a mean-field microkinetic model on rev-vdW-DF2 (worse than guessing on published processes) predicts that thermal ALD of Mo on Mo(321) from MoCp(CO)2(NO), then H2O (doses: 10 Pa for 2 s then 100 Pa for 10 s, with 5 s purges) (remark: this model missed its lab check; every site acts as a step edge in the model; the model has no sink for the precursor's carbon, so any that stays limits growth; saturation is unsure, as dense layers rebuild the surface; no growth of Mo, with solid C favoured; that may be false, as this functional puts deposition too far uphill) has a net Mo loading per cycle at T = 100 °C of 0.00 atoms/nm².